Simulation summary

Calculations on the initial uptake of bis(ethylbenzene)molybdenum after the inhibitor acetic acid (100 Pa; a full layer wherever it stays) on bare TiN(100) vs. amorphous SiO2 (4.1 OH nm⁻²) (precursor at 10 Pa) with transition-state theory on r2SCAN+rVV10 (no better than guessing on published processes) (remark: this method missed its lab check on sticking probabilities; first steps on ideal surfaces, not a film's selectivity; one patch of a glass that a learned potential made; the limits are for a further step that takes 1 s or no time; the slab has a lower form; this approach missed its lab check on selectivity; uptake on SiO2 is rough; uptake on TiN(100) is rough) yield a lower bound on log₁₀(r_TiN(100)/r_SiO2) at 150 °C of -19.3, a lower bound on log₁₀(r_TiN(100)/r_SiO2) at 250 °C of -15.6, an upper bound of the log10 uptake-rate ratio of TiN(100) to SiO2 at 150 °C of -17.6 and an upper bound of the log10 uptake-rate ratio of TiN(100) to SiO2 at 250 °C of -14.2.